Simulation summary

Cu in Fm-3m, no. 225, decohesion at a (100) layer of calcium atoms substituting for copper, 3.92 Ca atoms/nm² (1 per 4 primitive surface cells), charge-neutral supercell, cleaved between atomic layers 1.79 Å apart
functional: r2SCAN
traction at a rigid opening displacement of 0.25 Å: 13.3 GPa
traction at a rigid opening displacement of 0.45 Å: 17.3 GPa
traction at a rigid opening displacement of 0.61 Å: 18.0 GPa
traction at a rigid opening displacement of 0.65 Å: 18.1 GPa
traction at a rigid opening displacement of 0.9 Å: 16.5 GPa
traction at a rigid opening displacement of 1.4 Å: 10.7 GPa